Calculated properties

ordered Ge0.375Si0.625 (space group Amm2), neutral v_Si center (site 3 of 4), +1% biaxial strain in the (100) plane (cubic {110}), 32-atom supercell, Ge-rich conditions; PET-OMAD-S (machine-learned potential); defect formation enthalpy ΔH_f 2.80 eV
NbCo2Al (space group P4/mmm), neutral v_Nb center, 32-atom supercell, elemental reference states; PBEsol; defect formation enthalpy ΔH_f 2.37 eV
zincblende indium arsenide (space group F-43m), neutral v_In center, in the indium-rich limit, using a cell of 32 atoms; PET-OMat-S+D3(BJ) (machine-learned potential); defect formation enthalpy ΔH_f 3.04 eV
BiSb3S2Te4 (space group Cm), neutral S-on-Te antisite (site 3 of 4), 30-atom cell, from the pure elements; PBE+D3 (remark: doubtful: it includes the strain energy of another functional's geometry); defect formation enthalpy ΔH_f -0.27 eV
ZrSiS (space group P4/nmm), neutral S interstitial, 24-atom cell, from the pure elements; PBE (remark: doubtful: it includes the strain energy of another functional's geometry); defect formation enthalpy ΔH_f 4.80 eV
TaTiCN (space group P4/mmm), neutral v_Ti center, 32-atom supercell, elemental reference states; AM05 (remark: doubtful: it includes the strain energy of another functional's geometry); defect formation enthalpy ΔH_f 5.01 eV
TaNbAl6 (space group C2/m), neutral Nb-on-Al antisite (next to 8 Al, 1 Nb and 3 Ta), 24-atom cell, from the pure elements; PBE; defect formation enthalpy ΔH_f 1.60 eV
Nb4C3 (space group R-3m), neutral v_Nb center (3-fold site), in the niobium-rich limit, using a cell of 28 atoms; PBE (remark: doubtful: it includes the strain energy of another functional's geometry); defect formation enthalpy ΔH_f 3.81 eV
Li2GeTeO6 (space group R3), neutral v_Te center, 40-atom supercell, elemental reference states; PBE (remark: doubtful); defect formation enthalpy ΔH_f 11.29 eV
Zr2HfSiO8 (space group Cmmm), neutral v_Hf center, 48-atom supercell, elemental reference states; PBE; defect formation enthalpy ΔH_f 14.24 eV
BeZn3S4 (space group R3m), neutral Zn_Be center, 32-atom supercell, elemental reference states; PET-OMAD-S (machine-learned potential); defect formation enthalpy ΔH_f 0.28 eV
Al3As2Sb (space group P3m1), neutral Al vacancy (next to 4 As), 24-atom cell, from the pure elements; MACE-MPA-0 (machine-learned potential); defect formation enthalpy ΔH_f 3.11 eV
WGeSi (space group Amm2), neutral v_Ge center (next to 2 Ge, 3 Si and 5 W), 24-atom supercell, elemental reference states; PBEsol; defect formation enthalpy ΔH_f 1.93 eV
ordered Mo0.75W0.25S1.25Se0.75 (space group P3m1), neutral S_Se center (site 2 of 3), 36-atom supercell, elemental reference states; PBE+D3(BJ); defect formation enthalpy ΔH_f -0.54 eV
cubic Sc2O3 (space group Ia-3), neutral Sc interstitial, 40-atom cell, Sc-rich; RPBE (remark: doubtful: it includes the strain energy of another functional's geometry); defect formation enthalpy ΔH_f 4.63 eV
ordered In0.5Al0.5P0.5As0.5 (space group Cc), neutral Al_As center, 32-atom supercell, elemental reference states; SevenNet-l3i5 (machine-learned potential); defect formation enthalpy ΔH_f 2.25 eV
YScIn2N4 (space group R-3m), neutral Sc_Y center, 32-atom supercell, elemental reference states; PBE; defect formation enthalpy ΔH_f -0.23 eV
ordered Ge0.7Si0.3 (space group Cm), neutral v_Ge center (site 6 of 7), in the silicon-rich limit, using a cell of 30 atoms; PET-OMAD-S (machine-learned potential); defect formation enthalpy ΔH_f 2.39 eV
scandium aluminate (ScAlO3) (space group R3c), neutral v_Al center, 40-atom supercell, elemental reference states; LAK (remark: doubtful: it includes the strain energy of another functional's geometry); defect formation enthalpy ΔH_f 12.93 eV
BaAl2B2O7 (space group R32), neutral v_O center (2-fold site), 48-atom supercell, elemental reference states; vdW-DF-cx (remark: doubtful: it includes the strain energy of another functional's geometry); defect formation enthalpy ΔH_f 5.16 eV
Al6PAs5 (space group P3m1), neutral As vacancy (site 1 of 5), 36-atom cell, from the pure elements; LDA; defect formation enthalpy ΔH_f 3.91 eV
germanium-I, neutral Ge_i center, 32-atom supercell, elemental reference states; PBE (remark: doubtful: it includes the strain energy of another functional's geometry); defect formation enthalpy ΔH_f 3.91 eV
GaBP2 (space group R3m), neutral P_B center, 28-atom supercell, elemental reference states; r2SCAN; defect formation enthalpy ΔH_f 1.63 eV
Mg2ZnO3 (space group P-1), neutral v_O center (site 2 of 4), 24-atom supercell, elemental reference states; PBEsol; defect formation enthalpy ΔH_f 6.02 eV
TiO2-II (space group Pbcn), neutral O vacancy, 24-atom cell, O-rich; PBEsol; defect formation enthalpy ΔH_f 5.50 eV
Mg3Cd3S5Se (space group P3m1), neutral v_S center (site 3 of 5), 36-atom supercell, elemental reference states; MACE-MPA-0+D3(BJ) (machine-learned potential); defect formation enthalpy ΔH_f 3.30 eV
fluorite calcium fluoride, neutral v_Ca center, in the calcium-rich limit, using a cell of 24 atoms; optB88-vdW; defect formation enthalpy ΔH_f 14.54 eV
ZrMoN2 (space group P3m1), neutral v_N center, (0001) biaxial strain ε = -0.5% (indexed on the ordered crystal's axes), 36 atoms per cell, elemental reference states; LDA (remark: doubtful: it includes the strain energy of another functional's geometry); defect formation enthalpy ΔH_f 1.61 eV
rutile-type silica, neutral v_O center, in the silicon-rich limit, using a cell of 24 atoms; r2SCAN; defect formation enthalpy ΔH_f 2.59 eV
sinoite (disilicon dinitride oxide), neutral v_Si center, 30-atom supercell, elemental reference states; PBE (remark: doubtful: it includes the strain energy of another functional's geometry); defect formation enthalpy ΔH_f 12.45 eV
ordered Hf0.75Zr0.25N (space group Pmmm), neutral v_Hf center (site 1 of 2), 32-atom supercell, elemental reference states; PET-OMAD-S (machine-learned potential); defect formation enthalpy ΔH_f 2.55 eV
SnSi5Ge6 (space group Pmm2), neutral v_Si center (site 3 of 3), 24-atom supercell, elemental reference states; r2SCAN (remark: doubtful: it includes the strain energy of another functional's geometry); defect formation enthalpy ΔH_f 2.95 eV